Calculated properties

formula, space group, system, functional, remark, result
fct FePt(110) slab, -, 3.8-Å-thick slab, MEAM (force field), -, surface energy 2.73 J/m2
Al6NbTa, "C2/m, no. 12", -, DFT-PBE, -, density of states within about 0.2 eV of the Fermi level 0.145 states/eV per atom
HNa, "I4/mmm, no. 139", "point defect V_Na×, +1% biaxial strain in the (001) plane, 32-atom supercell", DFT (LDA), doubtful, net spin moment of the cell 0.202 μB; largest spin moment on one atom 0.016 μB
FeB-type TiSi, Pnma, "(010) surface, 3.6 Å film", DFT-PBE, -, density of states within about 0.2 eV of the Fermi level 0.858 states/eV per atom
Nb, -, "point defect B_i×, calculated in a cell of 32 atoms", DFT-PBE, -, density of states within about 0.4 eV of the Fermi level 1.193 states/eV per atom
Cd4SSeTe2, P3m1, "neutral Cd vacancy (next to 4 Te), 32-atom cell, from the pure elements", PET-OMat-S (machine-learned potential), -, formation energy 2.06 eV
BiF6K, "P4_2/mcm, no. 132", "point defect Si_Bi, 1 out of 4", DFT-PBEsol, -, net spin moment of the cell 1 μB; largest spin moment on one atom 0.167 μB
HfTaTe4, -, "point defect Sc_Hf in a sheet, 16.7% Sc substitution", DFT-PBEsol, -, density of states within about 0.4 eV of the Fermi level 0.444 states/eV per atom
Ag4CsI6Rb, "Amm2, no. 38", "point defect Te_I (site 4 of 4), 8.33% Te substitution", DFT-PBEsol, -, net spin moment of the cell 0.999 μB; largest spin moment on one atom 0.343 μB
BiS3Sb, "Cm, no. 8", -, PET-MAD-S 1.6+D3(BJ) (machine-learned potential), -, volume 25.6 Å³/atom
BaO6SnSrTi, "F-43m, no. 216", -, GW (G0W0 from PBEsol), -, calculated band gap 4.63 eV
Pd2SiGe, Pmc21, -, DFT-r2SCAN, doubtful: it includes the strain energy of another functional's geometry, energy of mixing from PdSi and PdGe in the Pnma structure 14.24 meV/atom